DFT results

Sr4CaCl10 (space group Immm) by HSE06 -> computed energy band gap 6.52 eV
Zr2AsTe2 (space group R-3m), (0001) surface by vdW-DF3-opt2 -> E_vac − EF 5.14 eV
MgHgZn2S4 (space group I-42m), Ni_{i} by the study of a defect in HSE06 (in r2SCAN's lattice) -> depth of the defect donor level from the conduction band edge (HSE06 hybrid functional) 0.63 eV, ionisation energy of the defect's deepest level with respect to the nearer band edge (HSE06) 0.96 eV
orthorhombic zinc tin nitride (space group Pna2_1) by HSEsol -> atomic volume 13.1 Å3/atom
Sc8RuV7O32 (space group C2) by r2SCAN -> maximum local magnetic moment 1.39 μB, magnetic polarization J 0.00 T, energy change from FM to the most stable non-FM ordering -6 meV per magnetic atom
Ti3SiO (space group Cmcm) by r2SCAN -> magnetic moment 0.00 μ_B/atom
paratellurite (tellurium dioxide), (1 0 0)-oriented surface by r2SCAN+U+rVV10 -> γ_surf 0.65 J/m²
Ba2HoCl7 (space group P21/c) by derived from HSE06, and from the study of self-trapping (r2SCAN, with the carrier's self-interaction removed), with any spin-orbit correction (remark: 4f levels left out) -> computed separation of the self-trapped hole level from the CBM (any SOC correction included in the gap) 3.42 eV
Mo2C (space group Pbcn), (110) surface by r2SCAN -> γ_surf 2.99 J/m²
D022 WNi3 by r2SCAN -> atomic volume 11.6 Å3/atom
CaHo2O4 (space group Fd-3m) by HSE06 (remark: 4f levels left out) -> computed energy band gap 5.64 eV
rhombohedral antimony (space group R-3m), (0001)-oriented surface, slab: large by RPBE -> adsorption energy of OOH calculated with the RPBE functional 4.142 eV